According to r²SCAN with a full core hole, an O atom (of a hydroxyl; neighbours In at 2.17 Å (which has 5 O), In at 2.26 Å (6 O), Zn at 2.26 Å (5 O); H at 0.971 Å; 0.97 Å from the defect) at interstitial H (charge +1; as a hydroxyl; nearest metals In at 2.6 Å, Zn at 2.7 Å, In at 2.8 Å, Zn at 2.9 Å and In at 3.0 Å) in amorphous phase of In-Ga-Zn-O with 1:2:1 cation stoichiometry (convolved with a 1 eV broadening function, energies calibrated on the observed peak of ZnO) (remark: such values missed their lab check; a learned potential made the glass) has an onset energy of the oxygen K-edge NEXAFS spectrum at the 0.25 Mb level of 533.24 eV, a spectral centroid Ec of the oxygen K-edge absorption in the range 528 to 548 eV of 539.03 eV, a 1st peak energy in O K-XANES (of 3 peaks) of 535.1 eV, a position of the 2nd of 3 oxygen K-edge absorption peaks of 541.5 eV and an O K-edge absorption peak energy (3rd of 3 peaks) of 547.0 eV.

At the PBEsol on HSE06 geometries level, a defect pair of substitutional nitrogen on the oxygen site and hydrogen at an interstitial site in A-La2O3 (charge -1, spin 1/2, on the O site with 6 La at a mean 2.73 Å, about C3v symmetry, nucleus: O with 4 La at 2.33 to 2.42 Å, 3.82 Å from the atom with the most spin, mean of 3 alike) (remark: this charge is never the stable one) shows an isotropic hyperfine interaction with the oxygen-17 nucleus of 0.24 MHz, an anisotropic ¹⁷O hyperfine coupling constant b (A∥ = a + 2b) of -1.75 MHz, a CQ(¹⁷O) of 0.67 MHz and a spin density integrated over the atom's Voronoi cell of 0.036 electrons.

At the r²SCAN+rVV10 level, the reaction Al* + F* + HCOOH(g) → Al(HCOO)* + HF(g) at a top Al atom (originally bonded to 6 F) on α-AlF3(01-12) at the hexacoordinated surface site (A = 1.92 nm² per surface cell) (remark: not checked against measurements) shows a reaction energy of the ligand uptake step of -1.12 eV.

At the r²SCAN+rVV10 on r²SCAN geometries level, Sr interstitial in hydrogenated amorphous silicon (a-Si:H, 10 at.% H) (net charge +2, Fermi energy at midgap, cell average over ground-state sites) (remark: not checked against measurements; a learned potential made the glass; the glass settled further in some cells) shows an incorporation energy with respect to bulk Sr of -1.90 eV and a solution energy (atomic Sr reference) of -3.87 eV.

According to r²SCAN, a defect pair of substitutional beryllium on the boron site and a nitrogen-on-boron antisite in h-BN (at the measured lattice, charge -1, atom: N with 3 N at 1.42 to 1.50 Å, part of the defect) has a ground-state Bader charge of N of -0.02 e and a shift in the QTAIM atomic charge of N from its value in the defect-free crystal of 2.20 e.

At the HSE06 ΔSCF on r²SCAN geometries level, a Ga atom (neighbours O at 1.78, 1.82, 1.87 and 1.95 Å; nearest metal Ga at 2.75 Å; 2.37 Å from the defect) at an O vacancy (charge +2; the missing O was bonded to 1 In and 2 Ga; nearest metals Ga at 2.4 Å, In at 2.5 Å, Ga at 2.5 Å, Zn at 2.9 Å and Zn at 3.3 Å) in amorphous phase of In-Ga-Zn-O with 1:3:2 cation stoichiometry (remark: not checked against measurements; a learned potential made the glass; without the cell's charged background, about 0.2 eV higher per unit of positive charge) shows a Ga 2p chemical shift in binding energy, referenced to the average of all Ga sites in the defect-free film of 0.49 eV.

At the ωB97M-V/SMD//B3LYP-D4 level, the intermediate in the aqueous cleavage of the Si-H bond of Si(SiH3)(OH)2-H (a cluster model of silicon) by water (helped by H3PO4) (3 further explicit waters, etchant at 1 mol/L, associative path; at this point: adduct) shows a Wiberg bond order between the central Si and the leaving H of 0.86, a net atomic charge of the silicon centre from intrinsic atomic orbitals of 1.21 e and a q_IAO(leaving H) of -0.22 e.

At the ωB97M-V/C-PCM//B3LYP-D4 level, the aqueous reaction Hf(OSiH3)2(OH)-OSiH3 + H3PO4 (Hf–O cleavage, Hf silicate cluster model) (3 additional explicit waters, etchant concentration 1 mol/L, via initial coordination of the entering group to the metal) (remark: this method missed its lab check; includes the metal's uptake of water; the metal may hold too few waters; forms with a further bridge, which can be much lower, were left out) shows a ΔG(separated reactants → product complex) at 25 °C of -74.2 kJ/mol.

At the r²SCAN molecular dynamics level, one impact of a neutral 35 eV Ar atom on rearranged form of bare β-Si3N4(0001) (incident along the normal, aimed at a point 0.1 Å from the middle of the widest gap between the top atoms, on a line that passes 0.24 Å from N 1.7 Å below the top and 1.54 Å from Si 1.9 Å below the top, slab at 0 K, depths below the host's highest atom, negative above it) (remark: one trajectory, not a mean) shows a substrate kinetic energy Ek at 269.9 fs of 5.27 eV.

According to harmonic transition-state theory on rev-vdW-DF2, *CH3CH(CH3)NCHCHNC(CH2)CH3 → *CH3C(CH2)NCHCHNC(CH3)CH3 + *H on NiAl(100) (Al-terminated) (remark: this method missed its lab check on barriers) has a log10 of the rate constant of the forward reaction in s⁻¹ at 200 °C of 8.6, a log10 of the rate constant of the forward reaction in s⁻¹ at 300 °C of 9.4, a log10 of the rate constant of the forward reaction in s⁻¹ at 400 °C of 9.9, a log10 of the reverse reaction rate per site in s⁻¹ at unit coverages and 300 °C of 6.1 and a log10 of the fraction of gas-phase collisions with the surface that lead to reaction at 300 °C of 0.0.

At the r²SCAN ΔSCF on r²SCAN+rVV10 geometries level, a surface Ga atom (bonded to 3 N, and to O of the adsorbate; level with the adsorbate-free surface's top heavy atom) beside intact adsorbed acetylacetone (enol) on clean GaN(10-10) (surface coverage 1.01 nm⁻²) (remark: its lab check passed, but had no case like this; at best metastable, as a reacted form is lower) shows a ΔEB(Ga 2p3/2) relative to the substrate line of 0.29 eV, an initial-state contribution to the Ga 2p3/2 core-level shift relative to the substrate peak of 0.02 eV and a Ga 2p3/2 core-level shift from the substrate line (final-state part only) of 0.27 eV.

At the r²SCAN+rVV10 level, an isolated Al adatom at the B-type step (triangular microfacet) on Ru(0001) (remark: this method missed its lab check on barriers; the program warned about an electronic state; the slab's magnetism may be an artefact) shows a hopping barrier for interlayer transport down the step, measured from the upper-edge site of 0.628 eV, an activation energy for step descent via the exchange mechanism, starting at the upper edge of 0.594 eV and a saddle-point energy for step descent by exchange relative to the terrace-diffusion saddle point of 0.551 eV.

According to rev-vdW-DF2, solid Ta(C2H6NO)(NMe2)4 (C2H6NO has SMILES CN(C)[O-]) (molecular crystal, space group Pca21, 8 formula units per primitive cell) (remark: this method missed its lab check on differences between like compounds; this functional's sublimation energies depend on the pseudopotentials) has a static energy of sublimation ΔE_sub, phonons and molecular vibrations excluded of 102.7 kJ/mol, a subl. enthalpy (298 K, ΔE_static − 2RT approximation) of 97.7 kJ/mol, an energy required to separate the crystal into isolated molecules frozen at their crystal geometry of 104.9 kJ/mol and a monomer relaxation energy E(optimized) − E(crystal geometry) of -2.2 kJ/mol.

At the RPBE on r²SCAN geometries level, platinum diffusion via vacancies in cubic OsAl (No. 221) (substitutional on the Al site, paired with V_Al) (remark: not checked against measurements; a lower, disordered structure isn't counted; in the lowest pair an atom of Os has filled the Al vacancy and left its own site empty) shows a solute–vacancy binding enthalpy at 0 K (positive when the pair is bound) of 0.63 eV.

According to r²SCAN-D4//ωB97X-D3(BJ), the gas-phase protolysis MoHCp(CO)3 + HCOOH → Mo(HCOO)Cp(CO)3 + H2 (remark: the same calculation in ωB97M-V missed its lab check on activation energies) has an enthalpy barrier at 298 K with respect to the free reactants on the singlet potential energy surface of 160.1 kJ/mol.

At the r²SCAN level, the Si_Mo + H_i defect complex in cubic Mo (No. 229) (108-site supercell, pair separation 2.89 Å, 2 common host neighbors, H coordinated by 4 Mo) shows an excess relaxation volume of the pair over the two separated defects combined of 0.1 Å3, a maximum host-atom displacement of 0.08 Å, a net Bader charge of silicon of -0.54 e, a nearest Si–Mo separation of 2.71 Å, an offset Δr(Si) from the lattice site of 0.05 Å and a net Bader charge of hydrogen of -0.52 e.

According to transition-state theory on RPBE//r²SCAN+rVV10, the reaction O-V(NEtMe)3* → O-V(NEtMe)(NMeCHMe)* + HNEtMe (hydrogen transfer between ligands; following O-H* + V(NEtMe)4 → O-V(NEtMe)3* + HNEtMe; the grafted V is bonded to one O of the surface) on low-cristobalite SiO2(101) with 4.9 single silanol groups per square nanometre (lateral cell area of 1.63 nm²) (remark: not checked against measurements) has a log10(k/s⁻¹) at 100 °C of -12.4, a log10(k/s⁻¹) at 200 °C of -7.1, a log10(k/s⁻¹) at 300 °C of -3.7 and a log10(k/s⁻¹) at 400 °C of -1.3.

At the DD-PBE0 on HSE06 geometries level, a defect pair of substitutional scandium on the silicon site and oxygen at an interstitial site in 4H-SiC (4H polytype, charge 0, spin 1/2, on the quasi-cubic site of Si, about Cs symmetry, nucleus: C with 4 Si at 1.88 to 1.89 Å, 2.87 Å from the atom with the most spin, mean of 2 alike) shows a ¹³C Fermi contact term a of 19.8 MHz, a dipolar part of the ¹³C hyperfine interaction, (A∥ − A_iso)/2 of 4.77 MHz and a spin density integrated over the atom's Voronoi cell of 0.044 electrons.

According to RPBE//rev-vdW-DF2, Al(N,N'-dimethylacetamidinate)Cl2 on Al-terminated Ni2Al3(10-11) (Me-amd: N,N'-dimethylacetamidinate) (remark: the same calculation in rev-vdW-DF2 missed its lab check) has a chemisorption or physisorption energy (negative if bound) of -0.77 eV and a formation energy w.r.t. Al(s) + CH4(g) + NH3(g) + HCl(g) + H2(g) of 1.24 eV.

At the ωB97M-V//ωB97X-D3(BJ) level, the gas-phase dissociative ionization e⁻ + Zr(NMe2)2 → Zr(NMe2) + NMe2⁺ (rearranged) + 2 e⁻ (remark: not checked against measurements; a ground state's spin is unsure; spin-contaminated) shows a thermochemical threshold at 0 K of 9.51 eV.

According to optB88-vdW on rev-vdW-DF2 geometries, an ordered monolayer of C6H6O (R-OH → RO* + ½ H2, R = phenyl) on bare Ir(111) surface (areal density 4.49 nm⁻², 2-molecule supercell) (remark: this kind of calculation missed its lab check; such changes were mostly too negative; noisy by about 0.05 eV) has a Φ_coated − Φ_uncoated of -1.33 eV.

According to r²SCAN+rVV10, an N atom (bonded to 2 C and Ta, and to Ti of the surface; one of 2 alike) of intact adsorbed Ta(NtBu)(NEt2)3 on clean C54 TiSi2(001) surface (surface coverage 0.64 nm⁻²) (remark: the thin slab distorts; the surface is metastable, as it has a lower form; partly dissociated, with a bond stretched by over 18%; at best metastable, as a reacted form is lower; a bond of the surface opens) has a N–C bond length of 1.49 Å, a N–Ta bond length of 2.40 Å, a d(N–Ti_surf) of 2.09 Å and a height above the topmost non-hydrogen atom of the adsorbate-free surface of 2.3 Å.

According to rev-vdW-DF2, the band of the Hf-O stretch of OH bonded to Hf (one mode per cell) at the reacting site after the step O-H* + O-Hf(OH)3* → (O)2Hf(OH)2* + H2O (earlier: HfCl4 binds at O-H and loses Cl as HCl, then H2O replaces the grafted group's Cl with OH, releasing HCl (three times)) on hydroxylated monoclinic HfO2(-111), with 2.3 terminal OH and 2.3 bridging OH per nm² (1.3 nm² cell) (remark: such values missed their lab check in r2SCAN+rVV10; the product may have lower forms) has a harmonic frequency of 667 cm-1.

At the ωB97M-V/SMD//B3LYP-D4 with 12 explicit outer waters and a learned potential's vibrations level, the aqueous conversion of [Fe(C2H5O7P2)(H2O)4]⁻ (octahedral, quintet, ligand bound by 2 phosphoryl O, protonated at alcohol O and phosphoryl O) to [Fe(C2H5O7P2)(H2O)5]⁻ (octahedral, quintet, ligand bound by 1 phosphoryl O, protonated at alcohol O and phosphoryl O) (balanced by liquid water; ligand, in any protonation state: 1-hydroxyethane-1,1-diphosphonate) (remark: not checked against measurements; unsure by about 10 kJ/mol) shows a ΔG° at 25 °C of 8.0 kJ/mol.

According to r²SCAN, an In atom (bonded to 5 O and 1 H; to 5 O without the defect; 1.95 Å from the defect) at interstitial H (charge -1; as H on metal; nearest metals Zn at 1.9 Å, In at 1.9 Å, In at 2.1 Å, In at 3.1 Å and In at 3.2 Å) in amorphous phase of In-Ga-Zn-O with 3:1:1 cation stoichiometry (remark: not checked against measurements; a learned potential made the glass; usually not the lowest form at this charge; includes a lasting rearrangement of the glass; without the cell's charged background, about 0.2 eV higher per unit of positive charge; with the core hole its sign may differ) has an In 1s XPS binding energy shift (initial-state approximation) referenced to the mean of all In sites in the defect-free film of 0.09 eV and an initial-state In 1s core-level binding energy shift relative to the same atom in the defect-free structure of -0.15 eV.

At the r²SCAN level, an O atom (bonded to 3 In and 1 Ga; 2.84 Å from the defect) at an O vacancy holding two H (charge 0; as two H on metals; the missing O was bonded to 1 In and 2 Ga; nearest metals Ga at 2.0 Å, Ga at 2.1 Å, In at 2.4 Å, In at 2.9 Å and Ga at 3.6 Å) in amorphous indium gallium oxide with an atomic In:Ga ratio of 2:1 (remark: not checked against measurements; a learned potential made the glass; with the core hole its sign may differ) shows an O 1s XPS binding energy shift (initial-state approximation) referenced to the mean of all O sites in the defect-free film of 0.48 eV and an initial-state O 1s core-level binding energy shift relative to the same atom in the defect-free structure of 0.09 eV.

According to LC-ωPBE-D3(BJ)/SMD//B3LYP-D4 with no outer waters and a literature proton hydration energy, the aqueous equilibrium [Y(C6H4O2)(H2O)7]⁺ ⇌ [Y(C6H4O2)(OH)(H2O)5] + H2O + H⁺ (ligand, in any protonation state: catecholate) (remark: the same calculation in ωB97M-V/SMD missed its lab check; the method's mean absolute error on like measurements is 4.1 log units) has an acid dissociation constant (pKa) at 25 °C of 9.2.

At the r²SCAN level, an O atom (bonded to 4 Zn; 2.61 Å from the defect) at interstitial H (charge -1; as H on metal; nearest metals Zn at 1.6 Å, Zn at 2.0 Å, Zn at 2.7 Å, Zn at 2.9 Å and Zn at 3.0 Å) in amorphous gallium zinc oxide with an atomic Ga:Zn ratio of 1:2 (remark: such values missed their lab check; a learned potential made the glass; usually not the lowest form at this charge; includes a lasting rearrangement of the glass) shows a C_Q (e²qQ/h) of ¹⁷O of 1.53 MHz and an EFG asymmetry parameter η of 0.37.

According to ωB97M-V/SMD//B3LYP-D4, the formation of Si(OH)4 and GeF4 from HF and Si(OH)3(OGeF3) in aqueous solution (un-ionized molecules at 1 M in pure water, without explicit solvation) (remark: checked against only a few measurements; the continuum hydrates HF too weakly) has a ΔG_rxn at 25 °C of -5.7 kJ/mol and an electronic energy of reaction of 3.2 kJ/mol.

According to r²SCAN, a Si vacancy with 2 added H atoms near the Si4O5N2/Si(001) interface (3.4 Å deep in Si, measured from interface 1) (remark: one site in one model; a nearby site is lower; a lower state of another sort isn't counted; not checked against measurements) has a binding energy (positive if bound) relative to 2 separate atoms of interstitial H 5.5 Å into the Si (Fermi level at the CBM of Si) of 4.43 eV.

At the HSE06 level, Li on Ga's site next to Ti on Ga's site in beta-Ga2O3 (C2/m) (charge +2, spin 3/2, on the Ga site with 4 O at a mean 1.84 Å and the Ga site with 6 O at a mean 2.00 Å, about Cs symmetry, nucleus: O with 1 Li at 1.93 Å and 2 Ga at 2.03 Å, with the most spin) (remark: the ground state is unsure) shows a site-projected net spin of p character (PAW sphere) of 0.731 electrons.

At the RPBE//rev-vdW-DF2 level, the dissociation of adsorbed CH3CH2OH into adsorbed CH3CHOH and H on F-precovered Rh(111) (9.9 F atoms per nm²) (lateral cell area: 1.01 nm²) (remark: includes a transfer of charge that depends on the cell, and is probably overstated) shows an ETS − E(separately adsorbed products) of 1.94 eV.